First-principles data

- Cu₉O₂(PO₄)₄(OH)₂ (space group #2), (010) surface, top layer O, then CuO, from the bulk band edges: r²SCAN ionization potential 6.99 eV
- ordered In₀.₅Al₀.₅N (space group #26), (100) surface, top layer InN, then AlN, from the bulk band edges: HSE ionization potential 5.46 eV
- Sr₂Cu₃ (space group #63), (001) surface, top layer Sr₂Cu₃, then Sr₂Cu₃: r²SCAN outward relaxation of surface Cu atoms relative to the slab center -0.17 angstrom
- RbTmP4O12 (space group P21/c), O vacancy, site 4e at 0.16 0.71 0.1: r²SCAN with HSE06 band edges ZPL of the conduction-band-to-defect transition (initial charge state +1) 5.51 eV, relaxation energy for electron capture in charge state +1 1.87 eV, average phonon energy for electron capture in charge state +1 87 meV, lower bound on the HR factor for electron capture at charge +1 21.4, classical electron capture barrier ΔE_b (initial charge +1) 1.77 eV, emission peak energy for radiative electron capture in charge state +1 3.64 eV
- zircon-type ScVO4 (space group I41/amd), V vacancy, in the growth that favours it most: r²SCAN with HSE06 band edges (remark: further charges may be stable) E_f(q = -3, E_F = E_VBM) 14.75 eV, E_f(q = -4, E_F = E_VBM) 18.30 eV, E_f(q = -5, E_F = E_VBM) 21.37 eV
- C12H14N4O4Zn (space group C2/c): HSE theoretical 1L band gap 4.99 eV
- orthorhombic lanthanum scandium oxide (space group #62), antisite La on the Sc sublattice: r²SCAN with HSE06 band edges ZPL of the conduction-band-to-defect transition (initial charge state +1) 5.16 eV, relaxation energy for electron capture in charge state +1 1.13 eV, average phonon energy for electron capture in charge state +1 55 meV, lower bound on the HR factor for electron capture at charge +1 20.5, classical electron capture barrier ΔE_b (initial charge +1) 3.60 eV, emission peak energy for radiative electron capture in charge state +1 4.03 eV
- CaRh₂P₂ (space group #139), (103) surface, top layer Rh, then P: r²SCAN outward relaxation of surface Rh atoms relative to the slab center -0.34 angstrom
- magnesium tetraphosphide (space group #14), Si incorporated on the P sublattice, crystallographic site 4e, x/a = 0.4, y/b = 0.61, z/c = 0.1: r²SCAN with HSE06 band edges unpaired-electron count n_unp at a net charge of 0 1, unpaired-electron count n_unp at a net charge of -1 0.00
- SrAl4 (space group I4/mmm), dilute W solute: r²SCAN (remark: it replaces Al) enthalpy of solution at saturation 1.26 eV, ΔV -5.1 Å³ per solute atom, strongest solute–vacancy binding energy among neighboring sites -0.49 eV
- bismuth fluoride (space group #62), (001) surface, top layer F (out of 3 F), then 2 F (out of 3 F) and Bi, from the bulk band edges: r²SCAN ionization potential 8.24 eV
- ordered Mg₀.₂₅Cd₀.₇₅O (space group #215), F incorporated on the O sublattice, in the growth regime where the defect forms most readily: r²SCAN with HSE06 band edges E_f(q = +1, E_F = E_VBM) -1.85 eV, E_f(q = 0, E_F = E_VBM) -0.05 eV
- sphalerite (zinc(II) sulfide), Cl-Cl pair (Cl_S–Cl_S): HSE (remark: shallow levels aren't counted) highest stable charge state q_max 2 e
- C4H6N2O7SSr (space group P-1): r²SCAN+rVV10 monolayer thickness between outermost atomic centers 6.95 angstrom, bulk interlayer spacing 7.26 angstrom, minimum interatomic separation between neighbouring layers 1.71 angstrom
- calcium metaborate(I), (101) surface, top layer half a layer of O, then BO, O, BO, 2 Ca, BO, O, BO and 2 O, from the bulk band edges: HSE CBM depth below vacuum 1.05 eV
- AuAlSe₂ (space group #72), Br incorporated on the Se sublattice: r²SCAN+rVV10 with HSE06 band edges (+/−) CTL above the VBM 0.78 eV, (+/−) CTL below the CBM 1.26 eV
- CuAu-I ordered InGaAs2 (space group P-4m2), S on As's site next to a vacancy of In, an ordered alloy: r²SCAN (remark: v_In can rearrange into a lower defect) association energy (S_As⁺ + Va_In⁻ -> (S_As–Va_In)⁰, energy released on pairing) 0.66 eV, association energy (S_As⁺ + Va_In²⁻ -> (S_As–Va_In)⁻, energy released on pairing) 0.98 eV
- dipotassium monofluorophosphate (space group #62), (101) surface, top layer F, then F, from the bulk band edges: r²SCAN ionization potential 6.28 eV
- Zr₃ZnO (space group #63), (130) surface, top layer Zn, then Zr: r²SCAN E_surf 1.63 J m⁻²
- Li₂La₂Ti₃O₁₀ (space group #139), (101) surface, top layer O, then La, from the bulk band edges: HSE CBM depth below vacuum 2.13 eV
- Sm2O2(CN2) (space group P-3m1), Mg on Sm's site: r²SCAN with HSE06 band edges (remark: further charges may be stable) ZPL of the conduction-band-to-defect transition (initial charge state 0) 4.07 eV, relaxation energy for electron capture in charge state 0 0.72 eV, average phonon energy for electron capture in charge state 0 60 meV, lower bound on the HR factor for electron capture at charge 0 12.0, classical electron capture barrier ΔE_b (initial charge 0) 3.91 eV, emission peak energy for radiative electron capture in charge state 0 3.35 eV
- CuAl₂AsSe₂ (space group #119), (001) surface, top layer half a layer of Cu, then Se, from the bulk band edges: r²SCAN ionization potential 4.82 eV
- HfO2 (space group Pca21), La on Hf's site next to Sc on Hf's site: r²SCAN (remark: the host may rearrange around La_Hf–Sc_Hf(+1); the host may rearrange around La_Hf–Sc_Hf(0)) (+/0) CTL above the VBM -0.06 eV
- Ge5Si11 (space group P1), neutral Si vacancy, site 1a at 0.37 0.29 0.87, Si-rich: r²SCAN (remark: ends as Ge on Si's site beside a vacancy of Ge) defect formation enthalpy ΔH_f 3.26 eV
- ZnAlSbTe (space group R3m), Li on Zn's site: HSE acceptor ionization energy (0/−) 0.05 eV, (0/−) CTL below the CBM 2.00 eV
- AgZnVO₄ (space group #82), antisite Zn on the vanadium sublattice: r²SCAN with HSE06 band edges (remark: further charges may be stable) ZPL of the conduction-band-to-defect transition (initial charge state 0) 2.10 eV, relaxation energy for electron capture in charge state 0 0.44 eV, average phonon energy for electron capture in charge state 0 54 meV, lower bound on the HR factor for electron capture at charge 0 8.2, classical electron capture barrier ΔE_b (initial charge 0) 1.55 eV, emission peak energy for radiative electron capture in charge state 0 1.66 eV
- AgPS (space group #62), Cl incorporated on the S sublattice: r²SCAN with HSE06 band edges zero-phonon energy for hole capture at a centre of charge 0 0.70 eV, Franck-Condon shift d_FC for capture of a hole by a center of charge 0 0.40 eV, average phonon energy ⟨ħω⟩ for hole trapping at a defect of charge 0 39 meV, lower-bound Huang-Rhys factor for capture of a hole by the defect with charge 0 10.3, classical hole capture barrier (q = 0) 0.06 eV
- orthorhombic perovskite calcium zirconium oxide, (001) surface, top layer 2 O, then O: r²SCAN theoretical E_gap at the surface 4.37 eV
- gallium(II) oxide (space group #92), (110) surface, top layer O, then GaO, from the bulk band edges: HSE ionization potential 6.50 eV
- Cu₅V₂O₁₀ (space group #14), (10-2) surface, top layer Cu, then O, from the bulk band edges: r²SCAN ionization potential 6.13 eV
- C15 NbCo₂, (110) surface, top layer half a layer of Co, then NbCo: r²SCAN work function φ 4.29 eV
- A15 V3Ir (space group Pm-3n), (100) surface, ending in half a plane of V over V2Ir: r²SCAN work function φ 4.38 eV